Computed values

ωB97X-V run on the product complex of the gas-phase silylation Mo(N(CH3)2)4 + Si2H6 → Mo(N(CH3)2)3(SiH3) + SiH3N(CH3)2, singlet finished: N-Si distance (additional bond between the two reactants) = 2.03 Å, N-Si Mayer bond order (additional bond between the two reactants) = 0.55, total Hirshfeld charge on the first reactant's atoms = 0.38 e